Simulation summary

r2SCAN run on L12 FeNi3 (Pm-3m), (110) surface, ending in half a plane of Ni over FeNi finished: surface energy = 2.68 J/m2
r2SCAN+rVV10 run on C22H34Co2N2O20(100) slab (P-1, no. 2), O (out of CO) termination above a half layer of H, CO, O, a half layer of H, H, C (out of CO) and C finished: surface energy = 0.34 J/m2
r2SCAN run on Rb2Ga2O(BO3)2(010) slab (P21/c, no. 14), O termination above 2 O finished: surface energy = 0.85 J/m2
r2SCAN run on titanite-type CaSi2O5(110) slab, O termination above CaSi finished: surface energy = 1.14 J/m2
r2SCAN run on Bi3O5(010) slab (P-1, no. 2), Bi termination above Bi, O and 2 O finished: surface energy = 0.38 J/m2
r2SCAN+rVV10 run on SnSb2Te4(0001) slab (R-3m, no. 166), Te termination above Sb finished: surface energy = 0.16 J/m2
r2SCAN run on M'-type LuTaO4(010) slab, 2 O termination above Lu finished: surface energy = 0.81 J/m2
r2SCAN run on Cr2Al(101) slab (I4/mmm, no. 139), Cr termination above Al finished: surface energy = 2.19 J/m2
r2SCAN+rVV10 run on hexagonal Sb2Te(01-11) slab, a half layer of Te termination above Sb finished: surface energy = 0.50 J/m2
r2SCAN run on Li4GeO4 (Cmcm), (111) surface, ending in O over Li and 2 Li finished: surface energy = 0.95 J/m2
r2SCAN run on YAgSe2 (P-421m), (001) surface, ending in 2 Se over Y finished: surface energy = 0.51 J/m2
r2SCAN run on NaIn (Fd-3m), (100) surface, ending in half a plane of NaIn over NaIn finished: surface energy = 0.59 J/m2
r2SCAN run on TbCuS2 (P21/c), (010) surface, ending in Tb over S finished: surface energy = 0.96 J/m2
r2SCAN run on Ca2Cu3O5(100) slab (Cmmm, no. 65), Ca2Cu3O5 termination above Ca2Cu3O5 finished: surface energy = 1.28 J/m2
r2SCAN run on NbC(0001) slab (P63/mmc, no. 194), a half layer of Nb termination above C, Nb, C, Nb and C finished: surface energy = 3.37 J/m2; vs measured: NbC (Fm-3m): mean surface energy = 2.35 J/m²
r2SCAN+rVV10 run on Ba2YInTe5(100) slab (Cmc21, no. 36), a half layer of Ba2YInTe5 termination above Ba2YInTe5 finished: surface energy = 0.69 J/m2
r2SCAN+rVV10 run on AgScP2S6 (P-31c), (0001) surface, ending in 3 S over P finished: surface energy = 0.14 J/m2
r2SCAN run on WMo3 (Immm), (011) surface, ending in half a plane of Mo over Mo and W finished: surface energy = 3.52 J/m2
r2SCAN run on Ag2AlF6(001) slab (P21/c, no. 14), Ag termination above F finished: surface energy = 0.47 J/m2
r2SCAN+rVV10 run on β-InSe(0001) slab, Se termination above In finished: surface energy = 0.13 J/m2
r2SCAN run on Ba (Im-3m), (100) surface, ending in Ba over Ba finished: surface energy = 0.34 J/m2
r2SCAN+rVV10 run on WSeS(0001) slab (P-3m1, no. 164), S termination above W, S and Se finished: surface energy = 0.19 J/m2
r2SCAN run on tetragonal Ru2Sn3(001) slab, a half layer of RuSn2 termination above Ru finished: surface energy = 1.60 J/m2
r2SCAN run on HfNi5 (F-43m), (110) surface, ending in half a plane of Ni over HfNi3 finished: surface energy = 2.45 J/m2